{"formula": "zinc-blende cadmium selenide", "xc": "DFT-PBEsol", "bulk modulus B [GPa]": 52, "observed": "CdSe (P63mc): bulk modulus = 53.2 GPa (ultrasonics)"}
{"formula": "Na2PtH4", "sg": "I4/mmm", "case": "+2% biaxial strain in the (001) plane", "xc": "DFT-PBEsol", "Hill shear modulus [GPa]": 12.58, "Young's modulus (Voigt–Reuss–Hill average) [GPa]": 31.72, "C11 [GPa]": 46.97, "C12 [GPa]": 8.19, "C13 [GPa]": 10.96}
{"formula": "CuAu-ordered InGaSb2", "sg": "P-4m2", "xc": "PET-OMAD-S (machine-learned potential)", "bulk modulus B [GPa]": 42}
{"formula": "Cu3Au-type Ag₃Au", "xc": "MACE-MPA-0 (machine-learned potential)", "cell volume per atom [Å³ per atom]": 18.0}